[r²SCAN+rVV10] terbium-doped Hf₀.₅Zr₀.₅O₂, monoclinic P21/c polymorph, 6.25% cation-site substitution, 1.56% of O sites vacant as compensation, fully relaxed, single Hf₁₅Zr₁₅Tb₂O₆₃ SQS: average QTAIM atomic charge of Tb = 2.20 e, average QTAIM atomic charge of Hf = 2.72 e, average QTAIM atomic charge of Zr = 2.68 e, average QTAIM atomic charge of O = -1.35 e